DFT results

Task: estimate the HSE06-D3(BJ)//r2SCAN+rVV10 result for the reaction SiH3CH3(g) → SiH2CH3* + H* (dissociative adsorption) at the two atoms of one dimer (bare Si and bare Si) on clean Si$_{0.25}$Ge$_{0.75}$(001) 2x1 (slab model with a 2.51 nm² lateral cell) (remark: r2SCAN+rVV10 missed its lab check on barriers; one random arrangement of the alloy).
Answer: E$_a$ (relative to the adsorbed state) 0.33 eV, transition state energy with respect to the isolated reactants -0.32 eV, barrier for the reverse reaction 2.02 eV and energetic span of the reaction path (largest rise from any state to a later one) 0.33 eV

Task: estimate the optB88-vdW//r2SCAN+rVV10 result for the reaction SiMe3(OMe) → SiMe3* + OMe* (with further changes of bonds; SiMe3(OMe) = methoxytrimethylsilane) on a-HfO$_2$ with a surface OH coverage of 6.7 per nm² (1.19 nm² of surface per supercell) (remark: r2SCAN+rVV10 missed its lab check on barriers; a lower path may exist; one patch of a glass that a learned potential made).
Answer: activation energy E$_a$ referenced to the adsorbed state 1.38 eV and TS energy relative to separated reactants 0.05 eV

Q: What does ωB97M-V//r2SCAN+rVV10 give for the reaction GeH4(g) + Cl* → H* + GeH3Cl(g) (exchange with a surface group; the two bonds swap partners) at a surface Ge atom next to Si on Si(001)-2x1:Cl (slab model with a 2.36 nm² lateral cell) (remark: not checked against measurements)?
A: The E$_a$ (relative to the adsorbed state) is 1.41 eV, the transition state energy with respect to the isolated reactants is 1.25 eV, the reverse reaction barrier relative to the adsorbed product state is 1.40 eV and the overall kinetic barrier for reaction and desorption (largest cumulative climb between any state and a later one) is 1.41 eV.

Q: What does r2SCAN+rVV10 give for the etch step (*Si)3SiBr + Br(g) → (*Si)2SiBr2 + *Si• (Br• breaking the Si-Si back bond) on Si(111) with a full layer of H, one on each top Si atom (periodic surface cell, 1.15 nm² in area) (remark: this method missed its lab check on barriers; a barrierless path may exist; its electronic state is in doubt; semilocal DFT tends to lower or remove radicals' barriers; the etchant has already bound at the start; the saddle may be that of another motion)?
A: The activation energy from the initial state is 0.57 eV and the effective barrier, defined as the largest rise from any state to a later state is 0.57 eV.

Task: estimate the rev-vdW-DF2//r2SCAN+rVV10 result for the reaction O-HfCl3* + H2S → O-HfCl2(SH)* + HCl (co-reactant's ligand exchange; following O-H* + HfCl4 → O-HfCl3* + HCl; the grafted Hf is bonded to one O and one OH of the surface) on α-cristobalite SiO2(101) with 4.9 single silanols per nm² (1.63 nm² cell) (remark: r2SCAN+rVV10 missed its lab check on barriers; a higher saddle may lie on the way; a lower path may exist; the saddle covers only part of the step; the saddle may be that of another motion).
Answer: E$_a$ (relative to the adsorbed state) 0.99 eV, transition state energy with respect to the isolated reactants 0.52 eV, reverse reaction barrier relative to the adsorbed product state 0.08 eV and overall kinetic barrier for reaction and desorption (largest cumulative climb between any state and a later one) 1.11 eV

Task: estimate the RPBE//r2SCAN+rVV10 result for the etch step *IrBr2 + *Br → IrBr3(g) (the Ir is an adatom, and takes Br from the terrace) on Ir(111) with 3.9 Br/nm² on the terrace (periodic surface cell, 1.02 nm² in area) (remark: not checked against measurements; a higher saddle may lie on the way; the saddle may be that of another motion).
Answer: activation barrier 0.12 eV and activation energy of the reverse reaction, measured from the adsorbed products 0.09 eV

Q: What does ωB97M-V//r2SCAN+rVV10 give for the ligand transfer F* + Hhfac → hfac* + HF, which hands hfac to a top La atom (originally bonded to 9 F) on LaF$_3$(0001) facet (periodic surface cell, 1.33 nm² in area) (remark: r2SCAN+rVV10 missed its lab check on barriers; the barrier may be largely the molecule's release from another site; the saddle may be that of another motion)?
A: The activation energy E$_a$, referenced to the adsorbed state is 0.85 eV, the TS energy relative to separated reactants is -0.42 eV and the activation energy of the reverse reaction, measured from the adsorbed products is 0.00 eV.

Q: What does RPBE//r2SCAN+rVV10 give for the etch step (*N)2(*NH)SiF + CHF3(g) → (*N)2SiF2···*NH(CHF2) (CHF3 adding across the Si-N back bond (to *NH)) on F/NH-terminated β-Si$_3$N$_4$(0001) (6.0 F/nm², 6.0 NH/nm²) (simulation box with 1.50 nm² in-plane area) (remark: r2SCAN+rVV10 missed its lab check on barriers)?
A: The forward barrier from the adsorbed state is 4.22 eV, the barrier height relative to the separated reactants is 4.47 eV, the reverse activation barrier is 0.19 eV and the overall E$_a$ (max. rise from any state to a later state) is 4.47 eV.

Task: estimate the HSE06-D3(BJ)//r2SCAN+rVV10 result for the reaction O-H* + Ru(EtCp)(NC4H4) → O-Ru(EtCp)* + pyrrole (Ru(EtCp)(NC4H4) = (ethylcyclopentadienyl)(pyrrolyl)ruthenium) on a-Al$_2$O$_3$ with a surface OH coverage of 7.2 per nm² (1.11 nm² of surface per supercell) (remark: r2SCAN+rVV10 missed its lab check on barriers; a lower path may exist; one patch of a glass that a learned potential made; the slab has a lower form).
Answer: activation energy E$_a$ referenced to the adsorbed state 1.93 eV and TS energy relative to separated reactants -0.14 eV

Q: What does optB88-vdW//r2SCAN+rVV10 give for the reaction thiophene → C4H3S* + H* (by C-H scission) on bare Ru(0001) (1.01 nm² cell) (remark: r2SCAN+rVV10 missed its lab check on barriers)?
A: The activation energy E$_a$ referenced to the adsorbed state is 0.90 eV and the TS energy relative to separated reactants is -1.54 eV.

Q: What does ωB97M-V//r2SCAN+rVV10 with a CCSD(T) cluster correction give for the reaction NH3(g) + H* → NH2* + H2(g) (exchange with a surface group; the two bonds swap partners) at a surface Si atom on H-covered 4H-SiC(0001) (slab model with a 0.98 nm² lateral cell) (remark: not checked against measurements)?
A: The E$_a$ (relative to the adsorbed state) is 1.71 eV, the transition state energy with respect to the isolated reactants is 1.59 eV, the reverse reaction barrier relative to the adsorbed product state is 2.17 eV and the overall kinetic barrier for reaction and desorption (largest cumulative climb between any state and a later one) is 1.71 eV.

Task: estimate the RPBE//r2SCAN+rVV10 result for the reaction MoO2Cl2 → MoOCl2* + O* (dissociative adsorption) on adsorbate-free W(110) (slab model with a 1.13 nm² lateral cell) (remark: r2SCAN+rVV10 missed its lab check on barriers; a barrierless path may exist; a higher saddle may lie on the way; a lower path may exist; a structure isn't fully relaxed; the saddle covers only a later part of the step).
Answer: activation energy from the start of the reaction path 0.02 eV, transition state energy with respect to the isolated reactants -2.75 eV and barrier for the reverse reaction 0.16 eV

Task: estimate the RPBE//r2SCAN+rVV10 result for the reaction O-H* + HfCl4 → O-HfCl3* + HCl (first ligand exchange) on Ge(100)-(2×1), with one OH and one H on each dimer, and every OH on the same side of the row (1.28 nm² cell) (remark: r2SCAN+rVV10 missed its lab check on barriers).
Answer: E$_a$ (relative to the adsorbed state) 0.78 eV, transition state energy with respect to the isolated reactants 0.65 eV, reverse reaction barrier relative to the adsorbed product state 0.20 eV and overall kinetic barrier for reaction and desorption (largest cumulative climb between any state and a later one) 0.78 eV

Task: estimate the rev-vdW-DF2//r2SCAN+rVV10 result for the etch step *AlF + HF(g) → *AlF-F + H (on 1 N) (HF splitting its H-F bond) on AlN(0001), with three F for every four top Al atoms (at a site with one N that starts bonded to Al at 1.91, Al at 1.91, Al at 1.91 and Al at 1.91 Å, 1.00 nm² cell) (remark: not checked against measurements; a higher saddle may lie on the way; the polar slab has an unscreened field; the saddle covers only a later part of the step).
Answer: forward barrier from the adsorbed state 1.15 eV and barrier height relative to the separated reactants -0.15 eV

Task: estimate the rev-vdW-DF2//r2SCAN+rVV10 result for the reaction C2H5O* → C2H4O + H* at a full inhibitor layer of ethanol (bound by EtOH → C2H5O* + ½ H2; 4.7 per nm²) on clean copper (111) surface (1.48 nm² of surface per supercell) (remark: r2SCAN+rVV10 missed its lab check on layers' densities and losses).
Answer: activation energy 1.02 eV, reaction energy excluding product desorption 0.66 eV, ΔE$_{rxn}$ to the separated products 0.93 eV and E$_{des}$ of the gaseous product 0.26 eV

Task: estimate the r2SCAN+rVV10 result for the reaction Hf(NMe2)4 → Hf(NMe2)3* + NMe2* (dissociative adsorption) on GaN(10-10) surface without adsorbates (slab model with a 0.99 nm² lateral cell) (remark: this method missed its lab check on barriers; a higher saddle may lie on the way; crowded by its periodic images; other bonds change too).
Answer: E$_a$ (relative to the adsorbed state) 0.55 eV, transition state energy with respect to the isolated reactants -4.19 eV and barrier for the reverse reaction 0.14 eV

Task: estimate the r2SCAN+rVV10 result for the reaction Ru(C5H5)* + H2 → RuH(C5H5)* + H* (with that H on an atom that held the fragment) on TiN(111), with a full layer of O in the places of the next N, and H on one O in three, carrying the product of O-H* + RuCp2 → O-Ru(C5H5)* + CpH (0.93 nm² of surface per supercell) (remark: not checked against measurements).
Answer: activation energy E$_a$ referenced to the adsorbed state 0.67 eV, TS energy relative to separated reactants 0.56 eV and reaction energy with the products still adsorbed, referenced to the separated reactants 0.41 eV

Task: estimate the RPBE//r2SCAN+rVV10 result for the reaction SiH3(NiPr2) → C6H16NSi* + H* (by C-H scission; SiH3(NiPr2) = (diisopropylamino)silane) on clean molybdenum (110) surface (1.12 nm² of surface per supercell) (remark: r2SCAN+rVV10 missed its lab check on barriers).
Answer: activation energy E$_a$ referenced to the adsorbed state 1.60 eV and TS energy relative to separated reactants -0.18 eV

Q: What does RPBE//r2SCAN+rVV10 give for the reaction B2H6(g) → BH3* + BH3(g) (dissociative adsorption) at the two atoms of one dimer (bare Si and bare Si) on otherwise H-covered Si(001)-2×1, with one Ga atom just under the site (2.36 nm² cell) (remark: r2SCAN+rVV10 missed its lab check on barriers; a lower path may exist; no saddle was found)?
A: The E$_a$ (relative to the adsorbed state) is 1.09 eV and the overall kinetic barrier for reaction and desorption (largest cumulative climb between any state and a later one) is 1.29 eV.

Task: estimate the RPBE//r2SCAN+rVV10 result for the etch step (*NH)(*O)SiF2 + HCl(g) → (*O)SiClF2···*NH2 (HCl adding across the Si-N back bond; once the site has reacted with 1 HF) on amorphous Si$_2$N$_2$O with NH$_2$, OH and NH surface densities of 1.7, 3.4 and 3.4 nm⁻², respectively (before the step, the reacting Si has bonded neighbors F at 1.58 and 1.60 Å, O at 1.62 Å and N at 1.68 Å, simulation cell area 1.18 nm²) (remark: r2SCAN+rVV10 missed its lab check on barriers; a higher saddle may lie on the way; a lower path may exist; its edge-sharing tetrahedra may be unusually reactive; one patch of a glass that a learned potential made; one site of one small amorphous model; other bonds change too; the saddle covers only a later part of the step; the surface is metastable, as it has a lower form).
Answer: activation energy relative to the start of the reaction path 0.71 eV and barrier height relative to the separated reactants 0.42 eV

Task: estimate the r2SCAN+rVV10 result for the reaction Si-O + H2O → Si-OH + H-O of one molecule with one Si-O bond in amorphous phase of ZrSiO$_4$ (averaged over 3 representative bonds) (remark: barely checked against measurements; a learned potential made the glass; probably about 0.2 eV too low, to judge by coupled cluster on molecules; the search is unsure in glasses with a metal; at some sites the attacked bond doesn't fully break; includes the molecule's move from another atom, where it may react more easily; at some sites a higher saddle may lie on the way; at some sites the H passes by way of another atom).
Answer: ΔE‡ relative to the molecule's lowest minimum beside the bond 2.16 eV

Task: estimate the r2SCAN+rVV10 result for the reaction O-H* + O-SiHCl2* → (O)2SiHCl* + HCl (later ligand exchange; following O-H* + SiHCl3 → O-SiHCl2* + HCl; the grafted Si is bonded to one O of the surface) on OH-terminated amorphous InGaZnO$_4$ (6.9 OH/nm²) (slab model with a 1.16 nm² lateral cell) (remark: this method missed its lab check on barriers; may be largely strain; one patch of a glass that a learned potential made; the saddle covers only part of the step).
Answer: activation barrier 0.57 eV and reverse reaction barrier relative to the adsorbed product state 0.82 eV